Relaxed structures from a DFT study of interstitial Fe in SiC (P63mc); 4H polytype

They can include metastable forms, forms that only their symmetry keeps from distorting, and reference structures, such as a clean host or a free molecule. Many lattices were held, and may come from another functional. Learned potentials proposed many of the starting structures, and made any amorphous part.

A supercell with the defect (80 C, 1 Fe and 80 Si atoms, charge +2), relaxed in r2SCAN:
161
Lattice="-6.1558 10.6622 0 7.6948 -2.6655 -10.0772 -12.3116 -5.3311 0" pbc="T T T"
Si -3.078 -5.329 -10.076
Si -4.617 -2.665 -10.076
Si -6.153 -0.002 -10.076
Si -3.078 0 -10.076
C -6.155 -5.335 -8.186
C -3.079 -5.337 -8.186
C -7.699 -2.662 -8.187
C -4.619 -2.665 -8.188
C -1.547 -2.671 -8.19
C 1.524 -2.66 -8.194
C 4.536 -2.621 -8.23
C -9.254 0.01 -8.159
C -6.16 0.002 -8.186
C -3.079 0.001 -8.189
C -0.01 -0.017 -8.193
C 3.07 -0.003 -8.198
C -10.771 2.642 -8.159
C 1.536 2.571 -8.23
C -7.61 2.714 -8.231
C -4.597 2.671 -8.193
C -1.53 2.67 -8.187
C -6.142 5.345 -8.193
C -3.069 5.334 -8.188
C 0.022 5.343 -8.157
Si -6.152 -3.55 -7.555
Si -3.082 -3.553 -7.555
Si -0.007 -3.546 -7.558
Si -4.614 -0.89 -7.555
Si -1.548 -0.898 -7.557
Si 1.531 -0.891 -7.558
Si 4.601 -0.859 -7.56
Si -0.023 1.74 -7.559
Si 3.095 1.75 -7.56
Si -6.112 1.776 -7.561
Si -3.071 1.776 -7.557
Si -9.066 1.874 -7.621
Si 1.536 4.251 -7.62
Si -4.612 4.445 -7.557
Si -7.674 4.481 -7.559
Si -3.121 7.106 -7.56
Si -0.166 7.201 -7.62
Si -4.616 -6.206 -7.534
Si -7.683 -0.894 -7.535
Si -1.55 4.436 -7.533
Fe -10.771 0.889 -6.864
C -7.693 -6.221 -5.668
C -9.234 -3.552 -5.668
C -6.155 -3.553 -5.662
C -3.077 -3.551 -5.662
C -10.775 -0.875 -5.67
C -7.686 -0.893 -5.655
C -4.615 -0.888 -5.662
C -1.539 -0.888 -5.663
C 1.538 -0.888 -5.664
C -12.3 1.771 -5.672
C -9.246 1.771 -5.672
C -6.159 1.777 -5.67
C -3.08 1.775 -5.663
C -0.001 1.779 -5.667
C -7.697 4.442 -5.668
C -4.62 4.444 -5.664
C -1.552 4.436 -5.65
C -10.772 4.455 -5.652
C -6.156 7.108 -5.664
C -3.076 7.108 -5.667
Si -6.159 -5.322 -5.032
Si -7.689 -2.673 -5.032
Si -4.614 -2.663 -5.035
Si -1.538 -2.663 -5.039
Si -9.191 -0.025 -4.996
Si -6.144 0.001 -5.035
Si -3.076 -0.003 -5.037
Si -0.001 -0.004 -5.038
Si 3.072 -0.004 -5.034
Si 1.538 2.647 -5.039
Si -10.771 2.716 -4.995
Si -7.68 2.674 -5.044
Si -4.613 2.668 -5.04
Si -1.546 2.654 -5.03
Si -9.226 5.344 -5.031
Si -6.154 5.334 -5.037
Si -3.091 5.332 -5.031
Si -0.044 5.305 -4.995
Si -4.621 7.998 -5.038
Si -1.553 8.005 -5.039
C -10.773 -2.66 -3.157
C -7.693 -2.664 -3.151
C -6.157 0 -3.153
C -13.845 2.662 -3.158
C -7.704 2.66 -3.164
C -4.616 2.665 -3.157
C -12.309 5.331 -3.15
C -9.231 -5.331 -3.148
C -4.615 -2.666 -3.149
C -12.314 -0.001 -3.135
C -9.235 -0.002 -3.137
C -3.077 -0.001 -3.147
C 0.001 0 -3.15
C -10.773 2.667 -3.135
C -1.539 2.663 -3.145
C -9.231 5.332 -3.147
C -6.157 5.33 -3.148
C -3.08 5.331 -3.146
C -7.693 7.997 -3.149
C -4.616 7.996 -3.15
Si -10.774 -4.444 -2.524
Si -7.687 -4.439 -2.525
Si -12.314 -1.784 -2.511
Si -9.23 -1.784 -2.512
Si -6.151 -1.777 -2.52
Si -3.075 -1.779 -2.521
Si -13.857 0.888 -2.511
Si -10.773 0.888 -2.507
Si -7.69 0.887 -2.516
Si -4.619 0.89 -2.53
Si -1.538 0.885 -2.519
Si -6.156 3.548 -2.534
Si -15.39 3.552 -2.523
Si -12.314 3.559 -2.512
Si -9.229 3.559 -2.513
Si -3.08 3.552 -2.518
Si -10.769 6.222 -2.518
Si -7.694 6.223 -2.52
Si -4.618 6.22 -2.519
Si -6.155 8.884 -2.528
C -10.772 -4.443 -0.62
C -12.31 -1.779 -0.621
C -9.233 -1.781 -0.622
C -6.15 -1.775 -0.626
C -13.851 0.889 -0.621
C -10.774 0.888 -0.621
C -7.699 0.886 -0.627
C -4.627 0.893 -0.641
C -1.536 0.886 -0.616
C -6.161 3.539 -0.644
C -15.389 3.553 -0.62
C -12.313 3.555 -0.622
C -9.232 3.555 -0.622
C -3.078 3.553 -0.622
C -13.835 6.227 -0.637
C -10.766 6.221 -0.625
C -7.692 6.223 -0.617
C -4.618 6.221 -0.617
C -9.228 8.884 -0.618
C -6.153 8.885 -0.627
Si -13.849 -2.664 0
Si -7.688 -2.66 -0.005
Si -9.237 -0.002 0.001
Si -6.161 0 -0.007
Si -3.098 0.01 -0.042
Si -7.7 2.658 -0.005
Si -4.62 2.664 -0.013
Si -15.366 5.343 -0.042
Si -12.303 5.333 -0.005
Si -9.234 5.332 -0.001
Si -6.157 5.307 -0.043
Si -3.076 5.33 -0.001
Si -10.771 7.995 -0.003
Si -7.684 8.002 -0.012
Si -4.625 8.002 -0.012
Si -6.154 10.651 -0.013
